r²SCAN+rVV10 with HSE06 band edges predicts that the rhombohedral RbTmS2(10-14)/rhombohedral ZnSnF6(01-12) heterojunction (remark: 4f levels left out) has a valence band discontinuity ΔEv (positive if higher in the film) of 5.35 eV and a conduction band discontinuity ΔEc (positive if higher in the film) of 2.20 eV.

HSE06 + spin-orbit coupling predicts that InAs0.3125Sb0.6875/InAs0.4375Sb0.5625 on InAs0.4375Sb0.5625(001) (remark: a layer has next to no gap) has a valence band discontinuity ΔEv (positive if higher in the first layer) of 0.111 eV and a calculated bandgap of the second layer of 0.0143 eV.

r²SCAN predicts that LiSnS2 (space group R-3m, no. 166) has a formation enthalpy of -0.8 eV per atom.

r²SCAN gives Mn6NiGaN2 (space group Fm-3m, no. 225) a net magnetization of 2.1 μB/atom.

r²SCAN+rVV10 predicts that a rhombohedral Bi3Se4(0001)/tetragonal Ba2TiSi2O8(100) junction (remark: this method failed a lab check: work of separation) has a work of separation of 0.393 J/m^2.

r²SCAN+rVV10 with HSE06 band edges predicts that a cubic AuZn(100)/orthorhombic Tl2BeF4(001) stack (remark: this method failed a lab check: a barrier's change between two metals on one substrate) has an n-type SBH of 1.62 eV and a p-type SBH of 3.44 eV.

r²SCAN+rVV10 predicts that a cubic TiN(100)/rhombohedral Cs2O(0001) junction (remark: this method failed a lab check: work of separation) has a work of separation of 0.374 J/m^2.

r²SCAN+rVV10 with HSE06 band edges predicts that Mg(0001)/ML MoSSe (Se side down) (remark: this method failed a lab check: a barrier's change between two contacts, against spectra) has an n-type SBH of 0.560 eV and a p-type SBH of 1.39 eV.